gaseous Ni(Me-amd)Cl, Me-amd: N,N'-dimethylacetamidinate; PW6B95-D3(BJ)//ωB97X-D3(BJ) (remark: the singlet is spin-contaminated, so the true gap may be twice this); energy of the singlet relative to the triplet: 32.0 kJ/mol
gaseous Mo(SiBrCl2)Br3; PW6B95-D3(BJ)//ωB97X-D3(BJ) (remark: the singlet is spin-contaminated, so the true gap may be twice this); energy of the singlet relative to the triplet: 31.7 kJ/mol
gaseous RhCl2F; r2SCAN-D4//ωB97X-D3(BJ); energy of the singlet relative to the triplet: 41.1 kJ/mol
gaseous Ir(SiClF2)Cl2; PBE0-D3(BJ)//ωB97X-D3(BJ) (remark: the singlet is spin-contaminated, so the true gap may be twice this; strong spin-orbit coupling is left out); energy of the singlet relative to the triplet: 17.6 kJ/mol